Ba2PbV6O18 in C222 / hybrid DFT (HSE06) (remark: doubtful: the cell and its end members may not have kept one structure) / excess enthalpy over a mechanical mixture of C222 BaV2O6 and C222 PbV2O6 5.239 meV atom⁻¹